[r2SCAN ΔSCF] amorphous oxide with a metal composition of In:Ga:Zn = 2:3:1, nearest metal to an H on metal at an O vacancy holding two H (charge 0) (remark: not checked against measurements; a learned potential made the glass; some sites include a lasting rearrangement of the glass): mean Ga 2p core-level binding-energy shift over 9 Ga sites (relative to the Ga mean in the defect-free film) = -0.20 eV, minimum Ga 2p core-level shift (CLS) across 9 Ga sites, referenced to the mean Ga binding energy in the defect-free film = -0.57 eV, Eb(Ga 2p, highest of 9 Ga sites) − Eb(Ga 2p, defect-free film mean) = 0.10 eV, 1-standard-deviation spread of the Ga 2p XPS chemical shift over the 9 sites at which that atom is gallium = 0.21 eV, mean In 3d core-level binding-energy shift over 5 In sites (relative to the In mean in the defect-free film) = 0.02 eV, minimum In 3d core-level shift (CLS) across 5 In sites, referenced to the mean In binding energy in the defect-free film = -0.16 eV
[r2SCAN ΔSCF on r2SCAN+rVV10 geometries] pristine Co(0001), surface Co atom (bonded to 2 H and 9 Co; 0.1 Å above the adsorbate-free surface's top heavy atom) beside reacted H2Se (split into Se (on Co) and 2 × H (on Co)), adsorbed at a surface density of 1.19 × 10¹⁴ per cm² (remark: its lab check passed, but had no case like this; other products may be lower; about the mean of a spin-split line): binding energy offset of the cobalt 2p3/2 photoemission peak from the substrate's own peak = -0.03 eV, initial-state contribution to the Co 2p3/2 core-level shift relative to the substrate peak = -0.04 eV, ΔBE_final(Co 2p3/2) vs. substrate peak = 0.01 eV
[PBEsol on HSE06 geometries] aluminium nitride, substitutional Cr impurity at the Al site (Cr(Al)), charge -2, spin 5/2, about C3v symmetry, nucleus: Al with 4 N at 1.87 to 1.90 Å, 5.3 Å from the atom with the most spin, mean of 6 alike (remark: the isotropic part lacks core polarization): isotropic component of the aluminum-27 hyperfine interaction = 1.94 MHz, axial part b of the aluminum-27 hyperfine interaction (A∥ = A_iso + 2b) = 0.17 MHz
[transition-state theory with Eckart tunneling on PBE0-D3(BJ)//ωB97X-D3(BJ)] gas-phase protolysis Sc(MeCp)3 + N2H4 → Sc(NH2NH)(MeCp)2 + MeCpH, MeCpH: 1-methylcyclopentadiene (remark: the same calculation in ωB97M-V missed its lab check on rates): decadic logarithm of the reaction rate constant in cm³ per molecule per second at 100 °C in the high-pressure limit = -16.7, decadic logarithm of the reaction rate constant in cm³ per molecule per second at 200 °C in the high-pressure limit = -16.4, decadic logarithm of the reaction rate constant in cm³ per molecule per second at 300 °C in the high-pressure limit = -16.1, decadic logarithm of the reaction rate constant in cm³ per molecule per second at 400 °C in the high-pressure limit = -15.8
[HISS] beta-trisilicon tetranitride, vacancy-B pair (Va(N)–B(Si)), at the N site with 3 Si neighbors (average distance 1.73 Å), spin moment 0 μB in the 0 charge state and 1 μB in the -1 charge state (remark: one charge is never the lowest (negative U); this method missed its lab check): charge-state transition level (1-/0) referenced to the VBM = 5.43 eV, charge-state transition level (1-/0) under the CBM = 1.19 eV
[optB86b-vdW on r2SCAN geometries] cubic ScAl (Pm-3m), vacancy-assisted Ti migration, replacing scandium, with a scandium-site vacancy as its partner (remark: not checked against measurements): binding energy of the solute–vacancy pair (positive values mean binding) = 0.12 eV
[r2SCAN+rVV10] H/Si0.5Ge0.5(100)-(2×1) at a coverage of one H on each dimer atom, etch step (*Ge)2(*GeH)SiH + HCl(g) → (*Ge)(*GeH)SiHCl + *GeH (HCl breaking the Si-Ge back bond), Si center, neighbors before reaction H (1.49 Å), Ge (2.38 Å), Ge (2.39 Å) and Ge (2.45 Å), scission of the 2.38 Å bond, 1.22 nm² cell (remark: its k-points omit Γ, so the gap may be too wide; one random arrangement of the alloy): highest occupied level of the slab relative to the vacuum level before reaction = -5.06 eV, position of the slab's lowest empty level prior to reaction, with the vacuum level set to zero = -3.38 eV
[LDA on r2SCAN+rVV10 geometries] polar o-phase (Pca21) Hf0.5Zr0.5O2 (111) layer between two grounded Rh (111) contacts, 6 cation planes thick, ordered alloy, fcc Rh strained to fit the film, abrupt single-domain model, polarization counted from cubic fluorite, with 1/2 O removed and 1/2 F added for each outermost cation at its top interface (remark: not checked against measurements): difference in electron barrier height averaged over both contacts (upward minus downward polarisation) = 0.05 eV, ΔE (Pup state minus P_down state) = -0.01 J/m2
[ωB97X-D3(BJ)] transition state of the gas-phase protolysis Sc(MeCp)3 + HCOOH → Sc(HCOO)(MeCp)2 + MeCpH, singlet path; MeCpH: 1-methylcyclopentadiene: imaginary frequency magnitude = 1377 cm^-1, net Hirshfeld charge on the first reactant moiety = 0.03 e
[HSE06 ΔSCF] Si4O5N2 on Si(001), Si atom (bonded to 1 H at 1.47 Å, 1 N at 1.71 Å and 2 Si at 2.33 to 2.35 Å; bonded to the added H; 1.2 Å into the Si from the interface) at interstitial H (charge 0; spin moment 1 μB; at the interface) in a stack (remark: atoms' shifts narrowly missed their lab check; one small model of the interface; the mean of any spin-split line; atoms move off their sites; the frozen core made Si's shifts 12% too large in test molecules): XPS binding-energy shift of Si 2p from the same atom's defect-free value = -0.98 eV
[GGA-PBEsol] anatase cell of 16 TiO2 units with 3 Ta and 1 Li occupying Ti positions, stress-free orthorhombic cell (Pmm2), most stable ordering examined, axes of the anatase prototype with a ≤ b (remark: not checked against measurements; includes local shifts around the defects): mean Ti polar displacement along the a axis = 0.000 Å, b component of the average Ti polar displacement = 0.000 Å, average polar shift of Ti in the c direction = 0.037 Å
[optB88-vdW//rev-vdW-DF2] Ru(chd)(CO)3 adsorbed on Ru(10-15) precovered with 5.9 CO per nm², 1.69 nm² cell, chd: 1,3-cyclohexadiene (remark: the same calculation in rev-vdW-DF2 missed its lab check on clean surfaces): adsorbate binding energy (negative = attractive) = -3.78 eV
[HSE06 hybrid DFT] wurtzite ZnO (P63mc), Ag on Zn's site next to Si on Zn's site, in its lowest form at each charge (remark: not checked against measurements): E_f(strained) − E_f(unstrained) for q = +1 at EF = E_VBM, hydrostatic ΔV/V0 = -1.5% = 79 meV, E_f(strained) − E_f(unstrained) for q = +1 at EF = E_VBM, hydrostatic ΔV/V0 = +1.5% = -84 meV, formation energy at -2% (001) biaxial strain relative to the unstrained crystal, charge state +1, Fermi level at the valence band maximum = 141 meV, formation energy at +2% (001) biaxial strain relative to the unstrained crystal, charge state +1, Fermi level at the valence band maximum = -188 meV, strain-induced shift in formation energy for the lowest-energy defect orientation, uniaxial stress along [100], -1% strain, q = +1, EF = E_VBM = 28 meV, strain-induced shift in formation energy for the lowest-energy defect orientation, uniaxial stress along [100], +1% strain, q = +1, EF = E_VBM = -27 meV
[PBE0-D3(BJ)/SMD//B3LYP-D4] the aqueous cleavage of the Ti-O bond of Ti(OH)3-OTi(OH)3 (a cluster model of TiO2) by F⁻, 2 further explicit waters, etchant at 1 mol/L, a path on which the metal first binds the new group (remark: this method missed its lab check; the metal has fewer neighbors than in many solids, so may react far more easily than its film; the metal may hold too few waters; ωB97M-V's barriers on metals are below measured ones; forms with a further bridge, which can be much lower, were left out): overall free-energy barrier ΔG‡ (25 °C, largest climb from the reactants or any earlier minimum) = 37.8 kJ mol⁻¹, base-10 logarithm of the per-bond Eyring rate in s⁻¹ at 25 °C and an etchant concentration of 1 mol L⁻¹ = 6.2
[HSE06-D3(BJ)//r2SCAN+rVV10 with a ωB97M-V cluster correction] H-Si(110) surface with each top Si atom singly terminated, etch step (*Si)(*SiH)2Si• + CF3I(g) → (*Si)(*SiH)2SiI + CF3(g) (the dangling bond taking I from CF3I), supercell cross-section 1.25 nm² (remark: not checked against measurements): reactant adsorption energy (negative if bound) = -0.30 eV, ΔE (separated reactants → separated products) = -0.66 eV, reaction energy from separated reactants to adsorbed products = -0.77 eV, energy required to desorb the volatile reaction product = 0.11 eV
[r2SCAN meta-GGA] amorphous In-Mg-Zn oxide (In:Mg:Zn = 3:1:2) (remark: a learned potential made the glass; not checked against measurements; sensitive to soft modes): ionic part of the static dielectric constant = 9.5